DFT results

Within PBEsol, RhSn₂ (Fm3̄m, no. 225) (remark: without LO-TO splitting) is found to have a top optical phonon of 163 cm⁻¹.
the (010) HgZnS₂ surface (Cm, no. 8) (film 3.9 angstroms in thickness) was studied in PBEsol, where its electron affinity equals 3.97 eV.
CaMgGe (Pnma, no. 62) was studied in GW (G0W0 from r²SCAN), where its calculated band gap equals 0.29 eV.
A Cu atom occupying a Rh lattice site in BaRhPt₂Ga₄ (R3̄m, no. 166) (1-in-4 replacement) was studied in PBEsol, where its density of states within about 0.4 eV of the Fermi level equals 0.396 states/eV per atom.
Within vdW-DF2, the (100) MgZn₂S₂Se surface (Imm2, no. 44) (film 11.7 angstroms in thickness) is found to have an ionization potential of 6.20 eV.
Ni substituting for Mo in MoP2 (Cmc21) (1 in 12) was studied in r²SCAN+rVV10, where its substitution energy equals 2.24 eV.
Within LDA, Cr substituting for Si (site 2 of 3) in HP2-SiS2 (P21/c) (1 in 12) is found to have a net spin moment of the cell of 2 μB and a largest spin moment on one atom of 1.821 μB.
Within PBEsol, a B atom occupying a C lattice site (next to 3 Ta and 3 Ti) in TaTi₂C₃ (P3̄m1, no. 164) (1-in-12 replacement) is found to have a substitution energy of 0.56 eV.
A sheet of SiSTe (P2₁/c, no. 14) (number of layers: 1) was studied in r²SCAN+D3(BJ), where its ionization potential equals 5.86 eV.
Within HSEsol, the (112̄0) Ca₂Zn₂SiGe surface (P6̄m2, no. 187) (film 8.4 angstroms in thickness) is found to have an ionization potential of 3.84 eV.
Within r²SCAN, RbMnCl₂Br (I4/mcm, no. 140) is found to have a largest spin moment on one atom of 4.512 μB.
A sheet of ZrTeS₄ (C2/m, no. 12) (layer count 2) was studied in rVV10, where its electron affinity equals 5.07 eV.